1. TiBeC [P6₃/mmc]: r2SCAN meta-GGA computed E_gap 0.00 eV
2. HfW4Te8 [F-43m]: HSE06 hybrid DFT computed E_gap 1.45 eV
3. CaPbO3 [R3c]: HSE06 hybrid DFT computed E_gap 1.86 eV
4. Na3LuY2(P2S6)3 [P21]: DD-r²SCANH with spin-orbit coupling computed E_gap 3.94 eV
5. LuCuSe2 [Pnma]: DD-RSH-CAM with spin-orbit coupling computed E_gap 2.43 eV
6. CsKSi₂ [I4₁/acd]: DD-r²SCANH with spin-orbit coupling computed E_gap 2.22 eV
7. Be3TeSe2 [Imm2]: DD-r²SCANH with spin-orbit coupling computed E_gap 3.09 eV
8. Tl₂WO₆ [P2₁/c]: r2SCAN meta-GGA computed E_gap 1.75 eV
9. Mg₁₅AlGe₁₆CSb₃₁ [P1]: HSEsol computed E_gap 0.70 eV
10. BeGa₂Se₄ [Pmn2₁]: r²SCAN+rVV10 computed E_gap 1.99 eV
11. Li11Ti24N36 [P2/m]: r2SCAN meta-GGA computed E_gap 0.00 eV
12. BiSeI [P-3m1]: rev-vdW-DF2 computed E_gap 0.88 eV [measured: BiSeI (SbSI type, Pnma): band gap = 1.32 eV]